Simulation summary

compound & case & functional & remark & Mg 2p3/2 binding energy shift relative to the substrate peak [eV] \\
\hline
clean (100)-oriented MgO surface & surface Mg atom (bonded to 5 O, and to C of the adsorbate; level with the adsorbate-free surface's top heavy atom) beside intact adsorbed AlMe3, 0.71 nm⁻² coverage & HSE06 ΔSCF on r2SCAN+rVV10 geometries & its lab check passed, but had no case like this & 0.71 \\